HSE06+D3(BJ)//r²SCAN+rVV10 run on hydroxylated α-Al2O3(0001), with 15.3 bridging OH per nm² (remark: a thin slab's edges, which may be those of its other face) finished: valence band maximum relative to the vacuum level = -6.32 eV, conduction band minimum relative to the vacuum level = -0.63 eV